{"compound": "LaSCl", "space_group": "P4/nmm", "method": "r²SCAN+rVV10", "S quadrupolar coupling constant CQ (absolute value) [MHz]": 0.548, "highest-frequency S NQR line [MHz]": 0.274, "Vzz at the Cl nucleus [×10²¹ V/m²]": 0.21, "EFG asymmetry (Cl)": 0.00, "Cl quadrupolar coupling constant CQ (absolute value) [MHz]": 0.413, "highest-frequency Cl NQR line [MHz]": 0.207}
{"compound": "Ba2FeScAsO3", "space_group": "P4/nmm, no. 129", "method": "r²SCAN shifted to the HSE06 gap", "computed absorption edge offset above Eg [eV]": 0.03, "energy at which direct absorption first reaches 10 per micrometre [eV]": 2.23, "589 nm absorption coefficient due to k-conserving transitions [per μm]": 7.3, "ideal PCE at 0.5 μm absorber thickness (direct transitions only) [%]": 31.2}
{"compound": "TaRhGe", "space_group": "F-43m, no. 216", "method": "r2SCAN", "Ta 5d PDOS per atom integrated over occupied states": 3.8, "centre of gravity of the occupied Ta 5d states with respect to the top of the valence band [eV]": -2.05, "Rh 4d PDOS per atom integrated over occupied states": 8.2, "centre of gravity of the occupied Rh 4d states with respect to the top of the valence band [eV]": -3.10, "Ge 4s PDOS per atom integrated over occupied states": 1.4, "centre of gravity of the occupied Ge 4s states with respect to the top of the valence band [eV]": -8.65}
{"compound": "Ag4Zn3In", "space_group": "Immm, no. 71", "method": "r2SCAN", "Ag 4d PDOS per atom integrated over occupied states": 9.9, "occupied Ag 4d band center relative to the Fermi level [eV]": -5.30, "Zn 3d PDOS per atom integrated over occupied states": 10, "occupied Zn 3d band center relative to the Fermi level [eV]": -7.89, "In 5s PDOS per atom integrated over occupied states": 1.4, "occupied In 5s band center relative to the Fermi level [eV]": -5.99}
{"compound": "CoNi", "space_group": "R-3m", "method": "r2SCAN", "intraband plasma frequency [eV]": 6.96, "r.m.s. Fermi speed [×10⁵ m/s]": 4.67, "ρλ [×10⁻¹⁶ Ω m²]": 6.22, "min. plasma freq. [eV]": 6.30, "ωp,max [eV]": 7.27, "ρλ along the most favorable axis [×10⁻¹⁶ Ω m²]": 5.48}
{"compound": "Sr2PdZnAl6", "space_group": "R-3, no. 148", "method": "r2SCAN", "spectral width of the indefinite-permittivity range [eV]": 0.00, "average interband ε₂ between 800 and 2500 nm": 39}
{"compound": "Ba4Nb14O23", "space_group": "Cmmm, no. 65", "method": "r2SCAN", "mean atoms-in-molecules (AIM) basin volume for Ba [Å³]": 22.0, "mean atoms-in-molecules (AIM) basin volume for Nb [Å³]": 12.1, "mean atoms-in-molecules (AIM) basin volume for O [Å³]": 12.3}
{"compound": "Sc2CBi", "space_group": "P63/mmc", "method": "r2SCAN", "E_form [eV per atom]": -0.78}
{"compound": "PuMgNi2As2", "space_group": "P-3m1", "method": "r2SCAN", "magnitude of ms(Pu) with SOC [Bohr magnetons]": 4.55}
{"compound": "ScIrTe", "space_group": "F-43m, no. 216", "method": "r2SCAN", "computed bandgap energy [eV]": 0.00}
{"compound": "ZrTeS", "space_group": "P63mc, no. 186", "method": "r²SCAN+rVV10", "Zr 4d PDOS per atom integrated over occupied states": 2.7, "Te 5s PDOS per atom integrated over occupied states": 1.8, "occupied Te 5s band center relative to the Fermi level [eV]": -11.19, "Te 5p PDOS per atom integrated over occupied states": 4.3, "occupied Te 5p band center relative to the Fermi level [eV]": -2.66, "S 3p PDOS per atom integrated over occupied states": 4.6}
{"compound": "Tl2SrNb2O7", "space_group": "C2/m, no. 12", "method": "r²SCAN+rVV10", "energy above the convex hull [meV/atom]": 0.0, "cohesive energy of the solid [eV per atom]": 5.92, "mass per unit volume [g cm⁻³]": 7.39, "E_form (SOC) [eV per atom]": -2.551}
{"compound": "PbCdZnF6", "space_group": "P-31c", "method": "r2SCAN", "CBM effective mass [m_0]": 0.64}
{"compound": "K4Ba2SnP4", "space_group": "Cc, no. 9", "method": "r²SCAN+rVV10", "K 3p PDOS per atom integrated over occupied states": 6.0, "centre of gravity of the occupied K 3p states with respect to the top of the valence band [eV]": -14.27, "Ba 5p PDOS per atom integrated over occupied states": 6.0, "centre of gravity of the occupied Ba 5p states with respect to the top of the valence band [eV]": -12.99, "Sn 5s PDOS per atom integrated over occupied states": 1.3, "centre of gravity of the occupied Sn 5s states with respect to the top of the valence band [eV]": -7.57}
{"compound": "Sc3Ni3Al", "space_group": "Cmcm", "method": "r2SCAN", "reflectivity (450 nm) [%]": 49, "reflectivity (550 nm) [%]": 49, "reflectivity (633 nm) [%]": 52, "reflectivity (650 nm) [%]": 53}
{"compound": "Rb3LaSc2Se6", "space_group": "C2/m", "method": "r²SCAN+rVV10", "cell volume per atom [A^3/atom]": 29.3}